{"formula": "Tl2Ba2GeSe5", "sg": "P-1", "xc": "r2SCAN+rVV10", "density [g cm⁻³]": 6.18, "E_compound − E_competing phases [meV atom⁻¹]": 9, "E_coh [eV per atom]": 3.91}
{"formula": "CsTlCrGeBr6", "sg": "F-43m", "xc": "r2SCAN+rVV10", "density [g cm⁻³]": 5.12, "E_coh [eV per atom]": 3.05, "DOS(E_F) [per eV per atom]": 0.192}
{"formula": "RbFeO2", "sg": "Pbca", "xc": "r2SCAN+U", "density [g cm⁻³]": 4.27, "E_compound − E_competing phases [meV atom⁻¹]": -86}
{"formula": "Er2Al3N5", "sg": "Cmc2_1", "xc": "r2SCAN", "density [g cm⁻³]": 6.70, "E_compound − E_competing phases [meV atom⁻¹]": 113}
{"formula": "Ta5N3", "sg": "Cm", "xc": "r2SCAN", "density [g cm⁻³]": 15.30, "E_compound − E_competing phases [meV atom⁻¹]": 53, "E_coh [eV per atom]": 7.83, "DOS(E_F) [per eV per atom]": 0.33}
{"formula": "TeO2F2", "sg": "P2_1/c", "xc": "r2SCAN+rVV10", "density [g cm⁻³]": 5.32, "E_compound − E_competing phases [meV atom⁻¹]": -2, "E_coh [eV per atom]": 3.58}
{"formula": "Ti5Ge", "sg": "P-1", "xc": "r2SCAN", "density [g cm⁻³]": 5.09, "E_compound − E_competing phases [meV atom⁻¹]": 34, "E_coh [eV per atom]": 4.85, "DOS(E_F) [per eV per atom]": 0.72}
{"formula": "Sr5P2O2", "sg": "Pbcm", "xc": "r2SCAN", "density [g cm⁻³]": 3.96, "E_compound − E_competing phases [meV atom⁻¹]": 52, "E_coh [eV per atom]": 4.37}